First-principles data

Task: estimate the RPBE ΔSCF on r2SCAN+rVV10 geometries result for a surface Rh atom (bonded to 9 Rh, and to Ti and Br of the adsorbate; level with the adsorbate-free surface's top heavy atom; one of 4 alike) beside intact adsorbed TiBr4 on pristine rhodium (111) substrate (surface concentration Γ = 1.01 nm⁻²) (remark: its lab check passed, but had no case like this; partly dissociated, with a bond stretched by over 18%).
Answer: Rh 3d5/2 BE (vs. E$_F$, one-point calibration to experiment) 307.18 eV and ΔE$_B$(Rh 3d5/2) relative to the substrate line -0.04 eV